DFT results

Ti4Si3As5 (001) surface in P-42m, #111 by r2SCAN -> surface energy γ 0.89 J/m²